With r2SCAN meta-GGA, we obtain for In3Al3AsSb5 in #25 an enthalpy of formation of -0.27 eV/atom. With HSE06 hybrid DFT, we obtain for a 2D form of Fe2AsI (-0.5% in-plane uniaxial strain perpendicular to the shortest lattice vector) a theoretical bandgap energy of 0.00 eV. Calculations on In6ScBN8 in #111 with GFN1-xTB (tight binding) yield an incompressibility of 98 GPa. With r2SCAN meta-GGA, we obtain for Si3GeN4SeO in #1 (-1.5% (100) biaxial strain) a V/N of 12.7 Å³ per atom. With PET-OMat-S (machine-learned potential), we obtain for SnGe (tin germanide) in #186 (ε_[11-20] = +0.8%, uniaxial) a lowest zone-centre optic mode frequency (negative when imaginary) of 31.05 1/cm. With PET-OMat-S (machine-learned potential), we obtain for Cd2SSe in P4/mmm (at 4 GPa) a V/N of 21.2 Å³ per atom. Calculations on a sheet of HfSeO (+1% biaxial strain in its plane) with DFT (PBE) yield a theoretical direct band gap of 1.848 eV. With GFN1-xTB (tight binding), we obtain for AlB7N8 in #42 (external pressure of 2 GPa) (remark: doubtful) a reciprocal of the direction-averaged inverse hole effective mass of 1.024 m_e.